Crystal & Symmetry & System & Method & Remark & Result \\
\hline
WMoSSe$_3$ & - & $\mathrm{In_{W}}$ in a sheet, 1 out of 6 & HSE06+SOC & - & largest local magnetic moment (spin contribution) 0.617 μ_B; maximum on-site orbital magnetic moment (absolute value) 0.014 μ_B \\
Ba$_2$UMnO$_6$ & No. 225 & - & r2SCANh & - & largest local magnetic moment (spin contribution) 4.392 μ_B \\
CaCr$_2$O$_6$ & No. 12 & - & r²SCAN & - & largest local magnetic moment (spin contribution) 1.081 μ_B \\
VCdI$_4$ & - & two-dimensional (2D) nanosheet & r²SCAN & - & largest local magnetic moment (spin contribution) 2.796 μ_B \\
La6IrO12 & R-3 & - & GGA-PBEsol & - & largest local magnetic moment (spin contribution) 1.296 μ_B \\
(010)-oriented Na$_2$Li$_2$NpO$_5$ surface & No. 8 & 6.7-Å-thick slab & r²SCAN & - & largest local magnetic moment (spin contribution) 1.286 μ_B \\
α-quartz SiO2 & P3221 & Nb substituting for Si, 1 in 9 & r²SCAN & doubtful: differences from other cells or methods may come from unequal k-meshes, smearings or other settings & largest local magnetic moment (spin contribution) 0.458 μ_B \\
BaCu3O4 & Cmmm & - & r2SCAN+rVV10 & - & largest local magnetic moment (spin contribution) 0.568 μ_B \\
Lu$_2$Ga$_2$B$_4$O$_{11}$N & No. 1 & - & r2SCAN+D3(BJ)-ATM & - & largest local magnetic moment (spin contribution) 0.505 μ_B \\
(11$\bar{2}$0)-oriented Eu$_2$PI surface & No. 166 & 8.5-Å-thick slab & HISS & - & largest local magnetic moment (spin contribution) 6.937 μ_B \\
(110)-oriented Ca$_4$FeO$_5$ surface & No. 87 & 10.4-Å-thick slab & HSE & doubtful: the result may have an error that comes from the set-up or the analysis & largest local magnetic moment (spin contribution) 3.498 μ_B \\
(001)-oriented LiVSi$_2$O$_6$ pyroxene surface & - & 4.9-Å-thick slab & HSE & - & largest local magnetic moment (spin contribution) 1.607 μ_B \\
VPt$_2$SSe$_5$ & No. 8 & - & r2SCAN+D3(BJ) & - & largest local magnetic moment (spin contribution) 1.266 μ_B \\
(010)-oriented LiCrGe$_2$O$_6$ surface & No. 15 & 8.5-Å-thick slab & HSE12 & - & largest local magnetic moment (spin contribution) 2.597 μ_B \\
(11$\bar{2}$0)-oriented CoAg$_3$Al$_3$ surface & No. 160 & 4.3-Å-thick slab & r²SCAN & - & largest local magnetic moment (spin contribution) 2.008 μ_B \\
MnHfAs2O8 & I-4m2 & - & GGA-PBEsol & not the ground state & largest local magnetic moment (spin contribution) 4.321 μ_B \\